CH2CHCHC_ads on ruthenium (10-11)
functional: optB88-vdW//rev-vdW-DF2
remark: the same calculation in rev-vdW-DF2 missed its lab check
formation energy (reference species: CH4(g), H2(g)): 2.54 eV

oxygen interstitial (O_i) in a-In-Ga-Zn-O with In:Ga:Zn = 1:4:1, mean over sites, Fermi level at the conduction band minimum, against ½O2
functional: HSE
remark: a learned potential made the glass; not checked against measurements, and a related check on crystals missed
charged-state formation energy (q = 0): 0.91 eV
charged-state formation energy (q = -2): -1.69 eV

CH3CH2CH2_ads on molybdenum (111)
functional: RPBE//rev-vdW-DF2
remark: the same calculation in rev-vdW-DF2 missed its lab check
formation energy (reference species: CH4(g), H2(g)): 2.21 eV

SiHF2_ads on iridium (211)
functional: optB88-vdW//rev-vdW-DF2
remark: the same calculation in rev-vdW-DF2 missed its lab check
energy of formation from HF(g), SiH4(g) and H2(g): -4.00 eV

single F-for-O substitution in an amorphous oxide with cation composition In:Ga:Zn = 1:1:4, at an O site originally bonded to Zn at 1.97 Å, Zn at 1.97 Å, In at 2.08 Å, In at 2.48 Å, Fermi level at the conduction band minimum, against ½F2 and ½O2
functional: HSE
remark: a learned potential made the glass; not checked against measurements; one site in one model
charged-state formation energy (q = +1): -1.22 eV
charged-state formation energy (q = -1): 0.59 eV

the Rh vacancy on fcc Rh(210), ideal cut
functional: GGA-PBEsol
remark: not checked against measurements; this ideal face wouldn't be stable in equilibrium
formation energy E_f, bulk reference: 0.01 eV

self-trapped holes (a peroxide at charge +2) in amorphous InGaZnO4 (cooled at 3 K/ps), on atoms within a few Å of an O site at the top of the valence band, originally bonded to Ga at 1.82 Å, Zn at 1.98 Å, Zn at 2.02 Å, Zn at 2.11 Å, Fermi level at the conduction band minimum, against the perfect film
functional: HISS
remark: a learned potential made the glass; not checked against measurements, and a related check on crystals missed; a single hole may be bound too weakly; one site in one model
charged-state formation energy (q = +1): 2.60 eV

CH3C(CH)OH adspecies on the Al termination of RuAl(100)
functional: rev-vdW-DF2
remark: this method missed its lab check; some starts fell apart, so it may be short-lived
energy of formation from CH4(g), H2O(g) and H2(g): 2.56 eV

molecular O2 at an interstitial site in a-Ga-Zn-O (Ga:Zn atomic ratio 5:1), at a site beside a void where it rests at charge 0 as a triplet O2 molecule, with O bonded to no metal, and O bonded to no metal, Fermi level at the conduction band minimum, against O2 gas
functional: r²SCAN
remark: a learned potential made the glass; not checked against measurements, and a related check on crystals missed; without dispersion; one site in one model
charged-state formation energy (q = 0): 0.55 eV
charged-state formation energy (q = -1): -0.43 eV
charged-state formation energy (q = -2): -1.05 eV

molecular N2 at an interstitial site in a-In-Ga-O (In:Ga atomic ratio 1:5), at a site beside a void where it rests at charge 0 as an N2 molecule, with N bonded to no metal, and N bonded to no metal, Fermi level at the conduction band minimum, against N2 gas
functional: DD-PBE0
remark: a learned potential made the glass; not checked against measurements; without dispersion; one site in one model
charged-state formation energy (q = 0): 1.37 eV

V_O defect in the interface region of a-Al2O3 on a-In3GaZn2O8, 1.2 Å into the amorphous Al2O3 from interface 1, at a site bonded to 3 Al, Fermi level at the VBM of amorphous In3GaZn2O8, against O2 molecules
functional: HSE
remark: one site in one model; not converged with the cell's size; a lower structure may be missing; not checked against measurements
ΔH_f (q = +2): -1.78 eV

atomic O adsorbed on Si-terminated tetragonal MoSi2(112)
functional: rev-vdW-DF2
remark: this method missed its lab check
formation energy (reference species: H2O(g), H2(g)): -0.89 eV

F dopant at the O site of amorphous In-Ga-O with cation ratio In:Ga = 1:2, at an O site originally bonded to Ga at 1.89 Å, Ga at 2.10 Å, In at 2.21 Å, In at 2.24 Å, Fermi level at the conduction band minimum, against ½F2 and ½O2
functional: r²SCAN
remark: a learned potential made the glass; not checked against measurements; one site in one model
charged-state formation energy (q = +1): -1.17 eV

interstitial H near the interface of SiO2 on the polar faces of GaN, 2.2 Å into the GaN from interface 2, the N face, (000-1), of GaN against SiO2, bonded to 1 N at charge +1, bonded to 3 Ga at charge -1, Fermi level at the VBM of GaN, against H2 molecules
functional: HISS
remark: one site in one model; not checked against measurements
ΔH_f (q = +1): -1.87 eV
ΔH_f (q = 0): 3.05 eV
ΔH_f (q = -1): 5.10 eV

CH3CH2CH2CH adsorbed on Si-terminated ZrSi2(021) (axes c < a < b)
functional: rev-vdW-DF2
remark: this method missed its lab check
formation energy (reference species: CH4(g), H2(g)): 2.28 eV

Mo(CO) adsorbed on the Mo/N-terminated (001) surface of β-Mo2N
functional: r²SCAN+rVV10//rev-vdW-DF2
remark: the same calculation in rev-vdW-DF2 missed its lab check
formation energy (reference phases: Mo(s), CH4(g), H2O(g), H2(g)): 2.88 eV

self-trapped holes (a peroxide at charge +2) in amorphous In-Ga-Zn oxide (In:Ga:Zn = 1:3:6), on atoms within a few Å of an O site at the top of the valence band, originally bonded to Ga at 1.86 Å, Zn at 1.92 Å, In at 2.11 Å, Fermi level at the conduction band minimum, against the perfect film
functional: r²SCAN
remark: a learned potential made the glass; not checked against measurements, and a related check on crystals missed; a single hole may be bound too weakly; one site in one model; a lower form of another sort isn't counted; the holes would rather be in the valence band
charged-state formation energy (q = +1): 1.79 eV